Calculated properties

According to HSE06, a (001)-oriented film of SrZn (ca. 12 Å thick, outermost zinc exchanged for silicon) has a computed band gap of 0.0 eV.